First-principles data

Crystal; Symmetry; Case; Theory; Remark; Result
(110) Sc5Ru4Ga surface; P4/mmm, No. 123; 9.1 Å thick; hybrid DFT (HSE06); -; density of states within about 0.2 eV of the Fermi energy 0.525 states/eV per atom
Si4C3Ge; Amm2, No. 38; As atom occupying a Ge lattice site, 1 out of 4; DFT (r2SCAN); -; density of states within about 0.4 eV of the Fermi energy 0.097 states/eV per atom
InGaBP3; Cm; -; DFT (r2SCAN); doubtful; average electron effective mass 0.36 m_e
(100) Mn3Fe surface; I4/mmm, No. 139; 8.7 Å thick; DFT (PBEsol); doubtful; surface energy γ 3.5 J/m^2
Co3Ni2; R-3m; -; GAM; -; "density of states within about 0.2 eV of the Fermi energy 1.135 states/eV per atom; spin polarization near the Fermi level -76.26 %; largest on-site spin moment 1.811 μB"
calcium orthostannate (Ca2SnO4); Pbam, No. 55; (100) slab, 14.3 Å thick; optB88-vdW; -; electron affinity χ 3.9 eV
Ga2SSeTe; Cm; Bi substituting for Se, 1 in 6; DFT (r2SCAN); -; "cell length a 13.05 angstrom; cell parameter along the b axis 3.907 angstrom; cell parameter along the c axis 5.815 angstrom; doped-site bond distance d_avg, averaged over the 2 nearest neighbours 2.655 angstrom; per-atom volume change ΔV/V_0 1.448 %"
(10-10) Ti6PtTe2 surface; P-62m, No. 189; 12.5 Å thick; DFT (r2SCAN); -; work function 3.8 eV
(010) ordered PbSe0.5Te0.5 surface; C2/m, No. 12; 11.1 Å thick; DFT (LDA); -; ionisation energy 4.8 eV
(100) ordered Hf0.7Zr0.3 surface; Immm, No. 71; 9.6 Å thick; hybrid DFT (HSE06); -; work function 4.2 eV
Al7P4As3; R3, No. 146; -; vdW-DF2; -; ΔE_f -0.8 eV atom⁻¹
Hf2ZrS3Se3; R3, No. 146; -; PET-OMat-S+D3(BJ) (machine-learned potential); -; V/N 23 Å³ per atom
InAl4PAs4; Cm; -; LAK; -; calculated energy gap 2.0 eV
GeSiCSn; I2_12_12_1, No. 24; neutral Si antisite on the C site, 32-atom supercell; hybrid DFT (HSE06); -; maximum change in position of a host atom 0.329 angstrom
ordered CsCl0.75Br0.25; I4/mmm, No. 139; -; DFT (PBEsol); -; "second-order elastic constant C33 34.11 GPa; second-order elastic constant C44 3.49 GPa; VRH Poisson's ratio 0.305; polycrystalline longitudinal sound velocity 2.559 km/s; transverse wave speed c_T in a polycrystalline solid 1.355 km/s; θ_D from elastic constants 129.3 K"
strontium orthovanadate (Sr3V2O8); R-3m, No. 166; P atom occupying a vanadium lattice site, 1 out of 8; hybrid DFT (HSE06); -; energy of substitution -0.3 eV
(11-20) CdAlAsSe surface; R3m, No. 160; 4.1 Å thick; TASK; -; ionisation energy 6.0 eV
(11-20) La2RuSi surface; R3m, No. 160; 10.4 Å thick; DFT (r2SCAN); -; "average nearest-neighbour interatomic distance 2.606 angstrom; z_max − z_min of the slab's atomic positions 8.821 angstrom; closest atom–atom distance 2.370 angstrom"
Mg2CdZnSe4; P3m1; -; hybrid DFT (HSE06); -; ΔE_f -1.1 eV atom⁻¹
Nb2W; -; (001)-oriented film, around 10 Å in thickness; hybrid DFT (HSE06); -; calculated energy gap 0.0 eV
ErH2O2Cl; P21/m; Lu substituting for Er, 1 in 4; DFT (PBEsol); -; "cell length a 6.165 angstrom; cell parameter along the b axis 3.535 angstrom; cell parameter along the c axis 6.470 angstrom; doped-site bond distance d_avg, averaged over the 6 nearest neighbours 2.302 angstrom; per-atom volume change ΔV/V_0 -0.446 %"
IrCo2Ni; I-4m2, No. 119; -; MS-B86bl; -; "density of states within about 0.4 eV of the Fermi energy 0.935 states/eV per atom; spin polarization near the Fermi level -11.05 %; largest on-site spin moment 1.932 μB"
Ba2ScPd4Sb3; C222, No. 21; La atom occupying a Ba lattice site, 1 out of 6; DFT (PBEsol); -; density of states within about 0.4 eV of the Fermi energy 0.562 states/eV per atom
lithium borocarbide (LiBC); P6_3/mmc, No. 194; (11-20) slab, 6.9 Å thick; DFT (r2SCAN); -; ionisation energy 4.6 eV